1. pre-reaction complex of the gas-phase protolysis BBr2NH2 + NH3 → BBr(NH2)2 + HBr, singlet spin state: ωB97X-D3(BJ) B-Br distance (bond that the reaction breaks) 2.02 Å, B-Br Mayer bond order (bond that the reaction breaks) 1.13, H-N distance (bond that the reaction breaks) 1.02 Å, H-N Mayer bond order (bond that the reaction breaks) 0.94, B-N distance (bond that the reaction forms) 1.64 Å, B-N Mayer bond order (bond that the reaction forms) 0.77